Computed values

harmonic transition-state theory on RPBE//rev-vdW-DF2 run on reaction CH2CHCHC* + O* → CHCHCHC* + OH* on the Ru(10-11) surface (remark: a lower path, on which other bonds change too, may exist) finished: log₁₀(k1/s⁻¹), forward step, per site with θ = 1 for each adsorbed reactant, T = 200 °C = -2.8, log₁₀(k1/s⁻¹), forward step, per site with θ = 1 for each adsorbed reactant, T = 300 °C = -0.1, log₁₀(k1/s⁻¹), forward step, per site with θ = 1 for each adsorbed reactant, T = 400 °C = 1.9, lg(k_rev/s⁻¹) at 300 °C, site-normalised, unit coverages = 1.7
harmonic transition-state theory on r²SCAN+rVV10//rev-vdW-DF2 run on reaction MoH2(cyclo[C(CHCH3)CHCHCHCH])(EtCp)* → MoH2(EtCp)* + cyclo[C(CHCH3)CHCHCHCH]* on Mo(110) (remark: the same calculation in rev-vdW-DF2 missed its lab check on barriers) finished: log10 of the rate constant of the forward reaction in s⁻¹ at 200 °C = 10.2, log10 of the rate constant of the forward reaction in s⁻¹ at 300 °C = 10.7, log10 of the rate constant of the forward reaction in s⁻¹ at 400 °C = 11.1, lg(k_rev/s⁻¹) at 300 °C, site-normalised, unit coverages = 7.3